Simulation summary

Compound; System; Functional; Result
the intermediate in the aqueous cleavage of the Si-O bond of SiF3-OSiH3 (a cluster model of SiO2) by OH⁻; "1 further explicit water, etchant at 1 mol/L, associative path; at this point: adduct"; B3LYP-D4/C-PCM; Si-O distance (bond to the leaving group) 1.674 Å
intermediate in the aqueous cleavage of the Si-O bond of Si(OH)3-OC2H5 (a cluster model of deposited SiO2) by HF with H3O⁺; "3 further explicit waters, etchant at 1 mol/L, its parts already together, associative path; at this point: adduct"; B3LYP-D4/C-PCM; "Si-O distance (bond to the leaving group) 1.891 Å; Si-F distance (new bond) 1.690 Å; angle between the new bond and the bond to the leaving group 177 degrees"
fourth transition state in the aqueous cleavage of the Si-O bond of Si(OSiH3)2F-OSiH3 (a cluster model of SiO2) by water (helped by F⁻); "3 further explicit waters, etchant at 1 mol/L, associative path; at this point: Si-O breaks"; B3LYP-D4/C-PCM; "Si-O distance (bond to the leaving group) 2.173 Å; magnitude of the imaginary frequency 92 cm-1"
third transition state for Si–O bond cleavage in SiF₃-OSiH₃ (SiO₂ cluster model) by H₃PO₄ in water; "2 further explicit waters, etchant at 1 mol/L, associative path; at this point: H transfer"; B3LYP-D4/C-PCM; "Si-O distance (bond to the leaving group) 1.804 Å; magnitude of the imaginary frequency 691 cm-1"